* amorphous Ge₀.₄₂Si₀.₂₂Te₀.₃₆: r²SCAN+rVV10 (remark: a learned potential made the glass) mean Born charge (Ge) 1.00 e, mean Born charge (Si) 0.71 e, mean Born charge (Te) -1.60 e